DFT results

- CVMo (P3m1, #156): SCAN (remark: doubtful: it includes the strain energy of another functional's geometry) formation enthalpy -0.3 eV per atom
- PtTiS₂Te₂ (P2/m, #10): LDA (remark: doubtful: it relaxed to a cell whose proportions differ from the given one's by over 8%) formation enthalpy -0.8 eV per atom
- NbW2S3Te2Se (Cm): r2SCAN+D3(BJ) formation enthalpy -0.7 eV per atom
- L-Mg₂NF: RPA@r2SCAN formation enthalpy -2.0 eV per atom
- In₄BP₂As₃ (R3m, #160): HSE06 (remark: doubtful: it includes the strain energy of another functional's geometry) formation enthalpy -0.1 eV per atom
- Au9Li (Pmmm): r²SCAN formation enthalpy -0.1 eV per atom
- RbNa2Au3BiP (R3m): HSE06 formation enthalpy -0.4 eV per atom
- Cu₂BaSb₂ (P4/nmm, #129): r²SCAN formation enthalpy -0.6 eV per atom
- Ta₂Sr₃NaO₉ (P3̄m1, #164): LDA (remark: doubtful: it includes the strain energy of another functional's geometry) formation enthalpy -3.2 eV per atom
- Bi3SbTe3 (P21/m): PET-OMAD-S (machine-learned potential) formation enthalpy -0.1 eV per atom
- AuPF₆ (Fm3̄m, #225): r²SCAN formation enthalpy -2.1 eV per atom
- GaSb₂Se (C2/m, #12), initialized in the C2/m phase: SevenNet-l3i5 (machine-learned potential) formation enthalpy -0.2 eV per atom
- TaVAl6 (Amm2): PBEsol formation enthalpy -0.3 eV per atom
- NiRh (I4₁/amd, #141): optPBE-vdW formation enthalpy 0.0 eV per atom
- CuAcTeO₆ (P312, #149): mBEEF formation enthalpy -1.9 eV per atom
- Al₂Ru (Fm3̄m, #225): LDA formation enthalpy -0.3 eV per atom
- HgBe3S3Se (Pmm2): r²SCAN formation enthalpy -0.8 eV per atom
- NiSe₂ (Pa3̄, #205): optB86b-vdW (remark: doubtful: it includes the strain energy of another functional's geometry) formation enthalpy -0.3 eV per atom; vs lab value: formation enthalpy -26 kcal/mol (298 K)
- CuAuY₂ (Pmc2₁, #26): BLYP (remark: doubtful: it includes the strain energy of another functional's geometry) formation enthalpy -0.7 eV per atom
- TaF3Br (C2/m): rVV10 formation enthalpy -2.7 eV per atom
- Ag₅Cu₄ (I4/mmm, #139): PBEsol formation enthalpy 0.1 eV per atom
- Zr2SnS3Se3 (P3m1): r2SCAN+rVV10 formation enthalpy -1.3 eV per atom
- Ru2NiGa2 (I4mm): RPA@r2SCAN formation enthalpy -0.2 eV per atom
- Y3Sc2InN6 (Pmm2): HSE06 formation enthalpy -1.6 eV per atom